First-principles data

DFT-PBEsol run on Zn3MgO4 (Pm) (remark: doubtful) finished: static k value = 8.7
DFT (LDA) run on Cu2RhIrMo4 (P4/mmm), (001) biaxial strain, ε = -1.5% finished: DOS near EF (about ±0.2 eV) = 1.072 states/eV per atom